Relaxed structures from a DFT study of Al on Si's site at the C core of the 30° Shockley partial in SiC (F-43m)

They can include metastable forms and reference structures, such as a clean host or a free molecule. Learned potentials proposed many of the starting structures, and made any amorphous part.

The defect in the dipole's cell (AlC288Si287, charge +1), relaxed in r2SCAN:
576
Lattice="16.4965 -15.1155 0.7512 15.6266 15.1155 -0.6638 0 0 12.3218" pbc="T T T"
C 9.606 7.232 -0.275
Si 20.334 5.354 -0.159
C 20.321 7.226 -0.169
Si 11.401 7.851 -0.196
Si 22.091 7.862 -0.227
C 11.419 9.756 -0.18
Si 13.258 2.817 -0.096
Si 18.608 2.834 -0.068
C 13.22 4.709 -0.145
C 18.572 4.714 -0.118
Si 14.997 5.335 -0.121
C 14.984 7.224 -0.135
Si 16.764 7.851 -0.128
C 16.769 9.737 -0.107
Si 13.218 10.37 -0.117
Si 18.548 10.363 -0.123
C 18.565 12.246 -0.071
C 13.259 12.267 -0.054
Si 11.65 0.283 0.045
Si 16.934 0.311 0.039
C 16.854 2.196 -0.049
Si 15.066 12.897 -0.029
Si 9.996 -2.25 0.244
Si 20.624 -2.197 0.196
C 10 -0.411 0.175
C 22.518 -5.334 0.322
C 24.316 -2.766 0.347
Si 8.254 -4.81 0.371
Si 24.311 -4.698 0.394
C 8.275 -2.999 0.377
C 6.463 -5.396 0.454
Si 4.707 -2.231 0.55
Si 26.143 -2.183 0.637
C 4.711 -0.337 0.677
Si 3.037 0.321 0.748
C 31.667 -0.32 0.828
C 26.282 -0.278 0.913
Si 29.922 0.324 0.878
C 3.229 2.212 0.912
Si 5.06 2.816 0.971
Si 26.523 2.912 1.135
C 5.095 4.713 1.057
C 26.545 4.771 1.166
Si 6.903 5.316 1.185
Si 8.706 7.864 1.24
C 7.349 -0.513 1.297
C 8.779 2.135 1.297
C 24.748 2.353 1.262
C 10.521 4.697 1.323
Si 22.989 5.399 1.295
C 22.985 7.256 1.297
Si 10.556 2.796 1.371
Si 21.257 2.858 1.422
C 15.903 4.711 1.429
C 21.234 4.732 1.374
Si 12.307 5.328 1.376
Si 17.672 5.342 1.421
C 12.301 7.226 1.358
C 17.656 7.223 1.408
Si 14.089 7.849 1.4
Si 19.43 7.854 1.382
C 14.102 9.743 1.423
C 19.428 9.73 1.4
Si 15.891 10.369 1.442
C 23.087 -0.309 1.53
C 14.181 2.194 1.472
C 19.514 2.206 1.48
Si 15.945 2.825 1.478
C 15.928 12.26 1.501
Si 17.719 12.895 1.494
C 12.543 -0.327 1.625
C 17.847 -0.319 1.597
Si 9 0.246 1.56
Si 14.284 0.308 1.588
Si 19.589 0.323 1.576
Si 24.719 0.536 1.588
C 14.396 -12.9 1.68
Si 16.189 -12.269 1.664
C 16.23 -10.381 1.726
Si 18.021 -9.755 1.739
Si 16.22 -4.719 1.74
C 16.176 -2.835 1.692
Si 12.611 -2.21 1.709
Si 17.94 -2.205 1.692
Si 12.695 -9.728 1.776
C 12.692 -7.856 1.795
C 18.032 -7.864 1.764
Si 14.468 -7.228 1.764
Si 19.821 -7.242 1.8
C 14.449 -5.348 1.753
C 19.811 -5.347 1.784
Si 10.893 -4.736 1.821
Si 21.595 -4.719 1.834
C 10.865 -2.871 1.792
C 21.557 -2.823 1.775
Si 23.33 -2.17 1.804
C 23.413 -7.883 1.92
Si 9.137 -7.241 1.898
C 9.127 -5.384 1.913
Si 7.359 -2.306 1.857
C 25.218 -5.331 1.966
Si 5.576 -4.763 2.01
C 5.585 -2.898 2.042
Si 27.024 -4.731 2.102
Si 5.789 0.266 2.128
C 27.061 -2.827 2.169
Si 28.884 -2.217 2.247
C 2.174 -0.326 2.278
Si 0.438 0.317 2.318
C 29.023 -0.319 2.393
Si 27.303 0.337 2.478
C 5.982 2.151 2.505
C 27.378 2.231 2.634
Si 25.664 5.397 2.731
Si 7.817 2.732 2.764
Si 23.885 2.962 2.833
C 7.811 4.66 2.76
C 23.879 4.804 2.82
Si 9.604 5.311 2.835
C 9.606 7.226 2.805
C 13.217 4.706 2.936
Si 20.337 5.358 2.921
C 14.985 7.225 2.946
C 20.324 7.232 2.912
Si 11.401 7.848 2.885
Si 22.094 7.873 2.856
C 11.418 9.751 2.902
C 11.481 2.18 2.96
C 16.859 2.199 3.033
C 22.166 2.23 2.958
Si 13.26 2.815 2.988
Si 18.613 2.836 3.012
C 18.575 4.717 2.963
Si 14.997 5.335 2.959
Si 16.766 7.853 2.952
C 16.774 9.741 2.973
Si 13.216 10.368 2.965
Si 18.557 10.369 2.957
C 13.257 12.264 3.031
C 18.595 12.259 3.007
C 15.205 -0.321 3.136
C 20.495 -0.309 3.144
Si 11.584 0.295 3.128
Si 16.949 0.313 3.123
Si 22.219 0.343 3.073
Si 15.06 12.896 3.055
C 17.054 -12.903 3.194
Si 13.536 -12.257 3.242
Si 18.857 -12.275 3.209
C 13.52 -2.842 3.248
Si 15.275 -2.205 3.221
C 9.791 -0.348 3.22
C 13.569 -10.374 3.297
C 18.904 -10.383 3.281
Si 20.703 -9.766 3.336
Si 15.352 -9.745 3.276
C 15.357 -7.86 3.299
Si 11.808 -7.231 3.35
Si 17.139 -7.234 3.301
C 11.792 -5.363 3.344
C 17.124 -5.346 3.289
Si 13.556 -4.721 3.295
Si 18.902 -4.721 3.307
C 18.859 -2.832 3.256
Si 9.948 -2.221 3.316
Si 20.627 -2.198 3.276
C 10.035 -7.864 3.411
C 20.721 -7.865 3.355
Si 22.516 -7.244 3.431
C 22.521 -5.328 3.401
C 24.33 -2.746 3.417
C 6.457 -5.375 3.537
Si 8.222 -4.733 3.457
Si 24.316 -4.687 3.469
C 8.183 -2.826 3.463
Si 4.767 -2.243 3.626
Si 26.179 -2.193 3.711
C 4.932 -0.351 3.725
Si 3.141 0.303 3.808
C 31.653 -0.323 3.92
C 26.424 -0.315 4.011
Si 29.919 0.322 3.965
Si 24.784 0.534 3.971
C 3.255 2.198 3.984
Si 5.074 2.806 4.045
C 5.102 4.708 4.128
Si 26.547 2.917 4.21
C 26.555 4.775 4.247
C 24.789 2.347 4.346
Si 6.907 5.31 4.261
Si 8.706 7.864 4.318
C 8.749 2.124 4.405
C 10.516 4.691 4.406
Si 22.992 5.4 4.377
C 12.3 7.223 4.44
C 22.986 7.257 4.38
Si 10.55 2.789 4.464
Si 21.261 2.861 4.495
C 15.904 4.712 4.509
C 21.237 4.735 4.455
Si 12.307 5.325 4.459
Si 17.673 5.343 4.501
C 17.657 7.224 4.489
Si 14.089 7.848 4.482
Si 19.43 7.854 4.463
C 14.103 9.742 4.504
C 19.427 9.73 4.484
Si 15.892 10.369 4.522
C 23.217 -0.267 4.645
Si 14.287 0.308 4.647
C 14.185 2.195 4.55
C 19.519 2.208 4.561
Si 15.949 2.826 4.557
C 15.931 12.26 4.578
Si 17.723 12.896 4.568
Si 16.186 -12.266 4.745
C 12.541 -0.33 4.664
C 17.858 -0.316 4.687
Si 19.6 0.326 4.662
C 14.396 -12.9 4.761
C 16.23 -10.378 4.807
Si 18.02 -9.75 4.82
C 18.033 -7.859 4.845
Si 14.471 -7.226 4.846
C 14.453 -5.347 4.836
Si 16.224 -4.718 4.822
C 10.863 -2.862 4.838
C 16.182 -2.833 4.776
Si 12.614 -2.212 4.774
Si 17.946 -2.203 4.775
Si 8.933 0.256 4.815
Si 12.702 -9.726 4.856
C 12.697 -7.855 4.878
Si 19.822 -7.237 4.881
C 19.817 -5.34 4.864
Si 10.894 -4.735 4.884
Si 21.603 -4.709 4.912
C 21.579 -2.807 4.852
Si 23.364 -2.154 4.885
C 23.415 -7.887 4.995
Si 9.139 -7.242 4.959
C 9.129 -5.383 4.959
C 25.217 -5.33 5.044
Si 5.575 -4.766 5.104
Si 7.34 -2.296 5.108
Si 27.025 -4.739 5.184
C 5.577 -2.902 5.153
C 27.064 -2.839 5.257
Si 28.885 -2.217 5.333
C 2.195 -0.323 5.324
Si 0.449 0.317 5.378
Si 5.72 0.289 5.372
C 29.023 -0.318 5.494
Si 27.302 0.346 5.539
C 5.954 2.178 5.601
C 7.34 -0.49 5.681
C 27.39 2.232 5.714
C 7.805 4.673 5.841
Si 25.665 5.402 5.806
Si 7.802 2.753 5.867
Si 23.893 2.931 5.884
C 23.889 4.781 5.899
Si 9.603 5.316 5.918
C 9.606 7.23 5.885
Si 22.093 7.864 5.938
C 11.502 2.185 6.038
C 22.17 2.241 6.037
C 13.223 4.712 6.017
C 18.574 4.716 6.043
Si 15 5.338 6.04
Si 20.336 5.356 6.001
C 14.985 7.226 6.026
C 20.323 7.228 5.993
Si 11.402 7.848 5.967
Si 16.765 7.853 6.033
C 11.42 9.75 5.985
Si 13.219 10.367 6.047
Si 18.55 10.365 6.039
Si 22.262 0.374 6.13
C 16.858 2.199 6.113
Si 13.27 2.823 6.068
Si 18.612 2.836 6.091
C 16.77 9.738 6.055
C 18.568 12.248 6.09
C 13.262 12.264 6.114
Si 15.068 12.897 6.137
C 15.191 -0.318 6.214
C 20.539 -0.304 6.225
Si 11.671 0.297 6.197
Si 16.943 0.314 6.203
C 17.059 -12.903 6.269
Si 13.545 -12.256 6.323
Si 18.863 -12.276 6.284
C 13.511 -2.837 6.326
C 18.871 -2.826 6.337
Si 15.27 -2.203 6.3
C 9.978 -0.363 6.256
C 13.573 -10.373 6.379
C 18.906 -10.383 6.355
Si 20.706 -9.769 6.413
Si 15.355 -9.743 6.358
C 15.36 -7.859 6.381
C 20.722 -7.867 6.433
Si 11.805 -7.226 6.428
Si 17.141 -7.231 6.382
C 11.784 -5.355 6.421
C 17.128 -5.343 6.37
Si 13.552 -4.717 6.374
Si 18.907 -4.718 6.387
Si 9.995 -2.249 6.391
Si 20.643 -2.196 6.354
C 10.027 -7.85 6.491
Si 22.515 -7.246 6.508
C 22.52 -5.33 6.479
Si 8.257 -4.809 6.532
Si 24.313 -4.696 6.549
C 8.277 -2.993 6.528
C 24.324 -2.759 6.502
C 6.466 -5.392 6.618
Si 4.71 -2.231 6.713
Si 26.156 -2.209 6.777
C 4.736 -0.337 6.826
Si 3.051 0.319 6.906
C 26.324 -0.302 7.024
C 31.675 -0.321 7.002
Si 29.931 0.322 7.042
C 3.234 2.211 7.071
Si 5.062 2.819 7.135
C 5.097 4.716 7.214
Si 26.558 2.914 7.276
C 26.55 4.768 7.322
Si 6.904 5.322 7.343
C 7.375 -0.497 7.419
Si 24.768 0.519 7.358
C 24.782 2.312 7.423
Si 8.706 7.865 7.399
C 8.785 2.148 7.464
Si 10.563 2.805 7.539
C 10.525 4.704 7.484
C 21.237 4.734 7.535
Si 12.311 5.331 7.54
Si 22.995 5.391 7.454
C 12.303 7.228 7.522
C 22.988 7.25 7.462
Si 19.431 7.857 7.543
C 14.184 2.197 7.633
C 19.519 2.207 7.639
Si 15.947 2.828 7.638
Si 21.258 2.863 7.576
C 15.904 4.713 7.589
Si 17.673 5.344 7.581
C 17.658 7.226 7.569
Si 14.091 7.85 7.563
C 14.103 9.744 7.587
C 19.431 9.733 7.561
Si 15.893 10.369 7.605
Si 9.022 0.262 7.726
Si 14.285 0.31 7.741
Si 19.609 0.327 7.739
C 15.931 12.26 7.664
Si 17.723 12.896 7.657
C 14.401 -12.9 7.844
Si 16.193 -12.268 7.826
C 12.545 -0.325 7.768
C 17.862 -0.316 7.76
C 23.211 -0.281 7.77
C 16.232 -10.38 7.888
Si 18.023 -9.753 7.901
Si 12.702 -9.727 7.934
C 18.035 -7.861 7.925
Si 14.471 -7.226 7.925
C 14.452 -5.346 7.914
C 19.817 -5.341 7.945
Si 16.224 -4.716 7.901
C 10.865 -2.865 7.936
C 16.182 -2.831 7.853
C 21.579 -2.811 7.937
Si 12.612 -2.208 7.865
Si 17.948 -2.202 7.853
C 12.695 -7.855 7.956
Si 19.823 -7.239 7.961
Si 10.893 -4.732 7.975
Si 21.603 -4.716 7.994
Si 7.366 -2.294 8.011
Si 23.363 -2.186 7.981
C 23.412 -7.879 8.074
Si 9.138 -7.239 8.059
C 9.127 -5.378 8.075
C 25.216 -5.33 8.125
Si 5.579 -4.758 8.173
C 5.592 -2.891 8.201
Si 27.022 -4.735 8.263
C 27.053 -2.826 8.33
Si 5.808 0.279 8.281
Si 28.877 -2.219 8.409
C 2.186 -0.325 8.439
Si 0.445 0.317 8.482
C 28.991 -0.317 8.556
Si 27.278 0.365 8.623
C 5.989 2.161 8.661
C 27.379 2.24 8.795
Si 7.828 2.763 8.936
C 7.806 4.686 8.907
Si 25.668 5.391 8.888
Si 23.872 2.926 8.988
C 23.891 4.77 8.977
Si 9.604 5.32 8.997
C 9.607 7.234 8.965
Si 11.402 7.853 9.048
Si 22.095 7.875 9.015
C 11.485 2.187 9.118
C 22.158 2.234 9.12
C 13.22 4.71 9.097
C 18.574 4.718 9.122
Si 14.998 5.336 9.121
Si 20.336 5.359 9.081
C 14.987 7.226 9.107
C 20.324 7.233 9.072
Si 16.767 7.853 9.113
C 16.776 9.742 9.135
C 11.416 9.758 9.064
Si 13.216 10.37 9.126
Si 18.559 10.37 9.119
C 16.857 2.199 9.191
Si 13.259 2.818 9.151
Si 18.61 2.837 9.171
C 13.252 12.268 9.192
C 18.599 12.259 9.168
Si 15.057 12.897 9.216
C 9.846 -0.357 9.297
C 15.198 -0.32 9.292
C 20.522 -0.308 9.307
Si 11.583 0.295 9.276
Si 16.944 0.314 9.28
Si 22.236 0.371 9.251
C 17.057 -12.903 9.356
Si 13.544 -12.252 9.403
Si 18.86 -12.276 9.371
C 18.905 -10.384 9.442
Si 15.354 -9.743 9.438
C 13.516 -2.84 9.406
C 18.865 -2.829 9.417
Si 15.272 -2.204 9.38
Si 20.636 -2.2 9.439
C 13.569 -10.372 9.459
Si 20.705 -9.767 9.497
C 15.357 -7.859 9.461
C 20.72 -7.866 9.515
Si 11.806 -7.23 9.509
Si 17.14 -7.232 9.462
C 11.789 -5.36 9.502
C 17.125 -5.344 9.45
Si 13.554 -4.719 9.454
Si 18.904 -4.72 9.469
Si 9.953 -2.198 9.466
C 10.034 -7.869 9.57
Si 22.515 -7.247 9.591
C 22.518 -5.333 9.563
Si 8.22 -4.718 9.62
Si 24.311 -4.703 9.634
C 8.182 -2.804 9.626
C 24.318 -2.767 9.59
C 6.459 -5.373 9.697
Si 4.774 -2.242 9.79
Si 26.147 -2.209 9.863
C 4.951 -0.35 9.883
Si 3.154 0.302 9.969
C 26.295 -0.296 10.101
C 31.639 -0.321 10.078
Si 29.9 0.326 10.125
C 3.258 2.198 10.145
Si 5.077 2.805 10.207
C 5.104 4.709 10.288
Si 26.548 2.915 10.371
C 26.547 4.768 10.408
Si 6.908 5.316 10.421
Si 24.75 0.521 10.523
C 8.732 2.214 10.524
C 24.772 2.314 10.515
Si 22.99 5.393 10.535
C 22.986 7.251 10.534
Si 8.707 7.865 10.481
Si 10.525 2.796 10.613
C 10.523 4.705 10.565
C 21.233 4.733 10.613
Si 12.306 5.33 10.619
C 12.303 7.229 10.6
C 17.656 7.222 10.65
Si 14.09 7.85 10.642
Si 19.428 7.852 10.624
C 19.425 9.725 10.645
C 14.182 2.194 10.711
C 19.51 2.206 10.718
Si 15.945 2.825 10.718
Si 21.249 2.861 10.665
C 15.903 4.71 10.669
Si 17.672 5.341 10.662
C 14.104 9.744 10.664
Si 15.893 10.369 10.682
C 15.931 12.261 10.737
Si 17.724 12.896 10.727
C 12.534 -0.329 10.826
C 17.846 -0.318 10.837
C 23.183 -0.286 10.844
Si 14.277 0.307 10.808
Si 19.587 0.324 10.822
C 14.39 -12.899 10.925
Si 16.186 -12.267 10.907
C 16.176 -2.834 10.935
Si 12.605 -2.209 10.934
Si 17.94 -2.204 10.934
C 16.228 -10.379 10.969
Si 18.02 -9.752 10.981
Si 12.699 -9.727 11.018
C 12.692 -7.856 11.039
C 18.032 -7.861 11.006
Si 14.468 -7.227 11.007
Si 19.822 -7.24 11.043
C 14.449 -5.347 10.996
C 19.814 -5.343 11.026
Si 10.89 -4.729 11.043
Si 16.22 -4.718 10.983
C 10.858 -2.859 10.996
C 21.572 -2.814 11.02
Al 8.911 0.259 10.964
Si 9.137 -7.242 11.118
C 9.127 -5.383 11.118
Si 21.6 -4.717 11.078
Si 23.354 -2.184 11.069
C 23.414 -7.883 11.157
C 25.216 -5.331 11.208
Si 5.572 -4.767 11.264
Si 27.019 -4.729 11.346
C 5.571 -2.912 11.313
Si 7.33 -2.277 11.293
C 27.046 -2.816 11.416
Si 28.87 -2.215 11.492
C 2.192 -0.323 11.479
Si 0.447 0.317 11.533
C 28.973 -0.313 11.642
Si 5.718 0.284 11.553
Si 27.25 0.366 11.751
C 5.946 2.179 11.763
C 7.283 -0.518 11.929
C 27.371 2.241 11.883
Si 7.8 2.756 11.999
C 7.8 4.683 12.007
Si 25.658 5.399 11.973
Si 23.864 2.933 12.086
C 23.879 4.783 12.054
Si 9.601 5.316 12.076
C 11.489 2.178 12.194
C 22.148 2.228 12.197
Si 22.214 0.352 12.332
C 17.058 -12.904 12.429
Si 18.863 -12.277 12.444
C 15.181 -0.32 12.375
C 20.49 -0.307 12.371
Si 13.536 -12.254 12.488
C 13.567 -10.373 12.541
C 18.906 -10.385 12.516
Si 15.352 -9.745 12.519
C 15.356 -7.861 12.541
Si 17.138 -7.234 12.543
C 17.123 -5.347 12.53
Si 13.548 -4.717 12.536
Si 18.901 -4.722 12.549
C 13.504 -2.837 12.488
C 18.857 -2.832 12.496
Si 15.264 -2.204 12.461
Si 20.707 -9.772 12.574
C 20.721 -7.87 12.595
Si 11.8 -7.225 12.59
C 11.779 -5.353 12.583
C 10.024 -7.853 12.65
Si 22.515 -7.249 12.672
